compound & case & theory & remark & ΔE$_{TS}$ = E$_{TS}$(with inhibitor) − E$_{TS}$(without inhibitor), best site on each surface [eV] \\
\hline
OH-terminated a-MoO$_{3}$ (4.1 OH/nm²) as a model for molybdenum native oxide & reaction Ru(tmm)(CO)3 → Ru(tmm)(CO)2* + CO (Ru(tmm)(CO)3 = tricarbonyl(trimethylenemethane)ruthenium) at a full inhibitor layer of (dimethylamino)trimethylsilane (bound by SiMe3(NMe2) + H* → SiC3H9* + C2H7N; 2.7 per nm²), A = 1.46 nm² per cell & HSE06-D3(BJ)//r2SCAN+rVV10 & not checked against measurements; one patch of a glass that a learned potential made & 0.47 \\
amorphous Al$_{2}$O$_{3}$ with 7.2 OH per 100 Å² of surface & reaction MoF6 → MoF5* + F* at a full inhibitor layer of ethanol (bound by EtOH + OH* → C2H5O* + H2O; 5.4 per nm²), less one molecule per cell,, A = 1.11 nm² per cell & r2SCAN+rVV10 & not checked against measurements; one patch of a glass that a learned potential made; the inhibitors move aside, over an unknown barrier; the slab has a lower form & 1.40 \\